Calculated properties

Crystal; Case; Functional; Remark; Average Born effective charge of Hf [e]; Average Born effective charge of O [e]; Average Born effective charge of C [e]
carbon-doped t-HfO2 (P42/nmc), anion-site dopant fraction 1.56%, compensating oxygen-vacancy fraction 1.56% of O sites; Hf32CO62 supercell, zero stress; r²SCAN+rVV10; "the tetragonal cell is distorted, and is tetragonal only on average; the cell is held, and may deform if free; the atoms moved further after the cell was relaxed, which leaves some stress"; 5.19; -2.63; -3.34